Compound	System	Method	Remark	Result
elementary step CH₃NH* + * → CH₂NH* + H* on Ru(10-11)	-	r²SCAN+rVV10//rev-vdW-DF2	the same calculation in rev-vdW-DF2 missed its lab check	Ea from the adsorbed reactant 0.52 eV
the reaction CH2CH* → CH2* + CH* on Si/Ti-terminated C54-TiSi2(131) (axes a < b < c)	-	rev-vdW-DF2	this method missed its lab check	Ea from the adsorbed reactant 1.23 eV
Rh(CO)* → Rh* + CO* on the Rh(111) surface	-	r²SCAN+rVV10//rev-vdW-DF2	the same calculation in rev-vdW-DF2 missed its lab check; the slab's lower magnetic state isn't used	Ea from the adsorbed reactant 0.31 eV
reaction Al(EtCp)(CH3)* → Al(CH3)* + (EtCp)* on Al-terminated RuAl(100)	-	r²SCAN+rVV10//rev-vdW-DF2	the same calculation in rev-vdW-DF2 missed its lab check; only an estimate, as no saddle converged	Ea from the adsorbed reactant 1.33 eV
dissociation of SiH₃OC(CH₃)(CHC(CH₃)(O))* into acac* and SiH₃* on Si-terminated IrSi(011) (b < a < c setting)	acac: acetylacetonate	optB88-vdW//rev-vdW-DF2	the same calculation in rev-vdW-DF2 missed its lab check; a lower, chelated state may have been missed; the path may rise further; it probably has a faster way to split; only an estimate, as no saddle converged; further bonds break past the saddle	Ea from the adsorbed reactant 1.05 eV
elementary step CCHCHCHC* + * → CHCHCHC* + C* on Ir(111)	-	RPBE//rev-vdW-DF2	-	Ea from the adsorbed reactant 1.72 eV
elementary step SiClI₃* → SiI₃* + Cl* on the Si-terminated (011) surface of MnP-type RhSi (axes b < a < c)	-	r²SCAN+rVV10//rev-vdW-DF2	the same calculation in rev-vdW-DF2 missed its lab check; the path may rise further; only an estimate, as no saddle converged; a reactant or product has no intact minimum	Ea from the adsorbed reactant 0.16 eV; transition-state energy referenced to the vapour-phase reactant -0.81 eV
elementary step CH₃C(CH₂)CH₂* + * → CH₃C(CH)CH₂* + H* on Mo(110)	-	rev-vdW-DF2	this method missed its lab check	Ea from the adsorbed reactant 0.52 eV
the reaction Mo(N(CH3)2)2(NH2)* → Mo(N(CH3)2)2(NH)* + H* on Mo/N-terminated β-Mo2N(001)	-	RPBE//rev-vdW-DF2	-	Ea from the adsorbed reactant 1.65 eV
elementary step CH₃CC* + * → CH₂CC* + H* on Co(0001)	-	optB88-vdW//rev-vdW-DF2	the same calculation in rev-vdW-DF2 missed its lab check	Ea from the adsorbed reactant 0.81 eV
surface reaction CH₂NH* → CHNH* + H* on the Al-terminated γ-TiAl(110) surface	-	r²SCAN+rVV10//rev-vdW-DF2	the same calculation in rev-vdW-DF2 missed its lab check; the slab's lower magnetic state isn't used	Ea from the adsorbed reactant 0.36 eV; transition-state energy referenced to the vapour-phase reactant -1.40 eV
the reaction CH3N* → CH3* + N* on N/Ti-terminated TiN(100)	-	RPBE//rev-vdW-DF2	-	Ea from the adsorbed reactant 3.01 eV
CCCC* → 2 C2* on Co/Si-terminated CoSi(100)	-	rev-vdW-DF2	this method missed its lab check	Ea from the adsorbed reactant 0.97 eV
F atom transfer from adsorbed SiHF₃ to the Si-terminated TaSi₂(10-12) surface, leaving SiHF₂*	-	RPBE//rev-vdW-DF2	a lower path, on which other bonds change too, may exist	Ea from the adsorbed reactant 1.06 eV; transition-state energy referenced to the vapour-phase reactant 1.13 eV
the reaction CH* → C* + H* on Si-terminated Mo3Si(110)	-	RPBE//rev-vdW-DF2	-	Ea from the adsorbed reactant 1.41 eV
splitting of chemisorbed W(OH)F₄ into adsorbed WOF₄ and a hydrogen adatom on Si-terminated WSi₂(112) with the tetragonal structure	-	r²SCAN+rVV10//rev-vdW-DF2	the same calculation in rev-vdW-DF2 missed its lab check	Ea from the adsorbed reactant 1.72 eV